| Formula | Symmetry | System | Method | Remark | Result |
|---|---|---|---|---|---|
| thallium hexafluorogermanate (Tl2GeF6) | Fm-3m, cubic | (110)-oriented surface, 6.0 Å thick layer | HSE06 | doubtful: it includes the strain energy of another functional's geometry | γ_surf 0.1 J m⁻² |
| TaNbCSe2 | Cm, monoclinic | - | r2SCAN+D3(BJ)-ATM | - | formation energy -0.9 eV/atom |
| cubic titanium trialuminide | - | substitutional Au impurity at the Al site, site fraction 1/24 | r2SCAN | - | electronic DOS in a window of about ±0.4 eV centered on the Fermi energy 0.483 states/eV per atom |
| Ti6AlSnC2 | Fm-3m | - | MACE-MPA-0 (machine-learned potential) | - | arithmetic mean of the Voigt and Reuss shear moduli 78.73 GPa; Young's modulus (Voigt–Reuss–Hill average) 200.4 GPa; Γ-point frequency of the computational cell's topmost phonon branch 569.9 cm^-1; mixing energy relative to Ti3AlC and Ti3SnC in the Pm-3m structure -5.030 meV per atom; Voigt-Reuss-Hill Poisson ratio ν_VRH 0.273; longitudinal wave velocity of the polycrystalline aggregate 6.980 km/s |
| Al8N7P | Cm, monoclinic | neutral vacant Al site (site 2 of 8), supercell size: 32 atoms | PBEsol | doubtful | calculated largest eigenvalue gap in the neighborhood of the Fermi level 0.556 eV |
| Fr8Pd4SbAs3 | Imm2, orthorhombic | - | r2SCAN | - | average volume per atom 40 Å³/atom |
| Na2AgPbCl6 | R3 | Ca substituting for Na (site 1 of 2), 1 in 8 | MS-PBEl | doubtful: it includes the strain energy of another functional's geometry | ΔE_sub -3.6 eV |
| Ga5Al3As4Sb4 | Cm | neutral As-on-Sb antisite (site 3 of 4), 32-atom cell, from the pure elements | SG4 | doubtful: it includes the strain energy of another functional's geometry | ΔE_f -0.5 eV |
| vacancy-ordered double perovskite K2TiCl6 | Fm-3m | (111) surface, 22.5 Å film | TM | - | calculated band gap 2.3 eV |
| Ba9SrCa2 | P4/mmm | neutral Ba-on-Ca antisite, 24-atom cell, from the pure elements | BEEF-vdW | doubtful: it includes the strain energy of another functional's geometry | ΔE_f -0.1 eV |
| TaPt2(001) surface | Pnma, orthorhombic | 8.5 Å thick layer | EAM (force field) | - | γ_surf 2.2 J m⁻² |
| Ba2PdAu3Ga4 | P-4m2 | neutral Pd-on-Ga antisite (site 1 of 3), 30-atom cell | HSE06 | - | electronic DOS in a window of about ±0.4 eV centered on the Fermi energy 0.434 states/eV per atom |
| HfPtCuIn | F-43m | (110) surface, 6.8 Å film | r2SCAN | doubtful | electronic DOS in a window of about ±0.2 eV centered on the Fermi energy 0.611 states/eV per atom |
| YSc4AlN6 | P3m1, trigonal | - | PBEsol | - | formation energy -1.8 eV/atom |
| TiAl7 | P2/m | Zr substituting for Ti, 1 in 4 | r2SCAN+SOC | - | ΔE_sub 0.0 eV |
| CoAl3 | P-3m1 | - | PBEsol+DMFT | - | maximum PM-phase persistent d-shell moment 0.341 μ_B; largest instantaneous d-shell magnetic moment 1.387 μ_B |
| Ga2AlPAs2 | C2 | Ge substituting for Ga (next to 3 As and 1 P), 1 in 12 | PET-OMat-S (machine-learned potential) | - | ΔE_sub 1.0 eV |
| Pt2CuAl | P4/mmm | Sn substituting for Cu, 1 in 8 | r2SCAN+D3(BJ) | - | ΔE_sub 0.7 eV |
| In4Ga2Sb5P | C2, monoclinic | - | r2SCAN+D4+SOC | doubtful: it includes the strain energy of another functional's geometry | mixing energy relative to In2GaSb3 and In2GaP3 in the C2/m structure 5.589 meV per atom |
| tetragonal lead(II,IV) oxide | - | substitutional Ag impurity at the Pb site (6-fold site), site fraction 1/12 | WC | doubtful: it includes the strain energy of another functional's geometry | ΔE_sub 3.4 eV |
| CrSeBr | P3m1 | sheet, 1 layer | r2SCAN+rVV10 | doubtful | valence band maximum below the vacuum level 5.9 eV |
| Bi2Sb4Te9 | P3m1, trigonal | substitutional Sn impurity at the Sb site (site 2 of 4), site fraction 1/12 | r2SCAN | doubtful: it includes the strain energy of another functional's geometry | ΔE_sub -0.1 eV |
| Ca4Zn3Cu3Al2 | Pm, monoclinic | - | r2SCAN | - | bulk elastic modulus 62 GPa |
| Cd2Hg3Zn3Te8 | P-4, tetragonal | substitutional Sb impurity at the Zn site (site 2 of 2), site fraction 1/6 | SCAN | - | calculated largest eigenvalue gap in the neighborhood of the Fermi level 0.208 eV; calculated gap between the highest occupied and lowest unoccupied levels 0.000 eV |
| Ti3MoGa2 | P4/mmm, tetragonal | - | r2SCAN | - | unit-cell parameter a 3.221 angstrom; lattice constant c 9.101 angstrom |
| Mg2ZnS2Se(110) surface | Cmc21, orthorhombic | 6.0 Å thick layer | PBEsol | - | valence band maximum below the vacuum level 6.3 eV |
| potassium astatide (KAt) | Fm-3m, cubic | (001)-oriented surface, 14.4 Å thick layer | r2SCAN+D3(BJ)-ATM | - | calculated band gap 3.8 eV |
| HfRuGe | Cc, monoclinic | substitutional Bi impurity at the Ge site (next to 3 Hf and 6 Ru), site fraction 1/12 | vdW-DF-cx | doubtful: it includes the strain energy of another functional's geometry | ΔE_sub 2.3 eV |
| RhCo3 | P4/mmm | (110) surface, 3.6 Å film | LDA | - | calculated band gap 0.0 eV |
| Ag3Br2Cl2 | P-1, triclinic | - | HSE06 | - | calculated band gap 0.0 eV |
| Ti3Zn3N | Fd-3m, cubic | substitutional Mg impurity at the Zn site (6-fold site), site fraction 1/12 | PBEsol | - | electronic DOS in a window of about ±0.4 eV centered on the Fermi energy 0.728 states/eV per atom |
| Hf3S2SeTe3 | - | isolated sheet | r2SCAN | - | valence band maximum below the vacuum level 4.9 eV |